Q: What does r2SCAN+rVV10 give for VSiTe (space group P4/nmm)?
A: The formation energy is -0.37 eV/atom.

Q: What does DFT (r2SCAN) give for BeCN2 (space group I-42d)?
A: The formation energy is -0.53 eV/atom.

Task: estimate the DFT (r2SCAN) result for Sc2FePdC (space group P4/mmm).
Answer: formation energy -0.56 eV/atom

Task: estimate the DFT (r2SCAN) result for CoCrN2 (space group R3m).
Answer: formation energy -0.31 eV/atom

Q: What does r2SCAN+rVV10 give for Sn2As2Te5 (space group P-3m1)?
A: The formation energy is -0.10 eV/atom.

Q: What does DFT (r2SCAN) give for Pd5AuIn3 (space group P63/mcm)?
A: The formation energy is -0.51 eV/atom.

Q: What does DFT (r2SCAN) give for YCu2S3 (space group C2/m)?
A: The formation energy is -1.07 eV/atom.

Task: estimate the DFT (r2SCAN) result for PbWO3(SeO3) (space group P-1).
Answer: formation energy -1.67 eV/atom

Task: estimate the r2SCAN+rVV10 result for Ba8AsN2 (space group C2/m).
Answer: formation energy -0.58 eV/atom

Task: estimate the r2SCAN+rVV10 result for AgAsSe (space group Pnma).
Answer: formation energy -0.06 eV/atom

Task: estimate the r2SCAN+rVV10 result for C14H17ClN2OS2 (space group P-1).
Answer: formation energy -0.14 eV/atom

Q: What does r2SCAN+rVV10 give for Sc4BiSbTe2 (space group P2/m)?
A: The formation energy is -1.17 eV/atom.

Q: What does r2SCAN+rVV10 give for KLiIn2I8 (space group P-3)?
A: The formation energy is -0.91 eV/atom.

Q: What does r2SCAN+rVV10 give for Cu2MnSnTeSe3 (space group Cm)?
A: The formation energy is -0.41 eV/atom.

Q: What does DFT (r2SCAN) give for ZrNiGe (space group P63mc)?
A: The formation energy is -0.82 eV/atom.

Q: What does DFT (r2SCAN) give for Rb2Be(SO4)2·2H2O (space group P21/c)?
A: The formation energy is -1.73 eV/atom.

Task: estimate the r2SCAN+U result for Rb2WClF6 (space group P1).
Answer: formation energy -2.77 eV/atom

Task: estimate the DFT (r2SCAN) result for YCuIn4 (space group Cmcm).
Answer: formation energy -0.31 eV/atom

Q: What does DFT (r2SCAN) give for ZrTi2Pd (space group P4/mmm)?
A: The formation energy is -0.27 eV/atom.

Q: What does r2SCAN+rVV10 give for BaNb3Te3 (space group P21/m)?
A: The formation energy is -0.92 eV/atom.

Q: What does DFT (r2SCAN) give for LaMn6GaGe5 (space group Amm2)?
A: The formation energy is -0.26 eV/atom.

Q: What does DFT (r2SCAN) give for Fe13Ge3 (space group Pm-3m)?
A: The formation energy is -0.03 eV/atom.

Task: estimate the r2SCAN+U result for RaNiCm2O5 (space group Immm).
Answer: formation energy -2.90 eV/atom

Task: estimate the DFT (r2SCAN) result for Sc5Ge2Sb2 (space group Cmce).
Answer: formation energy -1.03 eV/atom